Within LDA, TaNbSbO₇F (Amm2) is found to have a hole effective mass m_h* harmonically averaged over directions of 2.237 m_e.
Within r²SCAN+D3(BJ), an isolated sheet of HfZr₂S₃Se₃ (R3) (2 monolayers) is found to have a hole effective mass m_h* harmonically averaged over directions of 0.235 m_e.
MgBeCd4Zn2Te8 (Cm) was studied in HSE06, where its hole effective mass m_h* harmonically averaged over directions equals 0.310 m_e and its ΔH_mix relative to MgCd₂ZnTe₄ (P3m1) and BeCd₂ZnTe₄ (P3m1) equals -4.087 meV atom⁻¹.
Cs2SnBr3ClI2 (Fmm2) was studied in PBEsol (remark: doubtful), where its hole effective mass m_h* harmonically averaged over directions equals 0.871 m_e.